First-principles data

RPBE predicts that the (110) surface plane of Fe₂WHf in P4/mmm, No. 123 (8.5 Å film) (remark: doubtful) has a magnetization M of 0.13 μ_B/atom.